Calculated properties

Within r2SCAN+rVV10, a freestanding (-111)-oriented monoclinic Hf0.5Zr0.5O2 (P21/c) thin film with a thickness of 6 cation layers (Hf and Zr in alternate planes, bare, doped with 1 Ce for Hf per 44 Å² cell, dopants in the outermost cation layer) (remark: not checked against measurements) is found to have an ECN_av(Ce) of 5.3, a mean cerium bond length ⟨d⟩ of 2.226 Å, an average net Bader charge per Ce atom of 2.37 e and an average change in host bond vectors far from the dopant sites of 0.00 Å.